DFT results

With r2SCAN, we obtain for tetragonal KTeF₅ in P4/nmm, No. 129 a density of 3.78 g/cc and an atomization energy per atom of 3.64 eV atom⁻¹. In experiments on KTeF5 (Pbcm), the density is 3.57 g/cm³ (single crystal, X-ray density).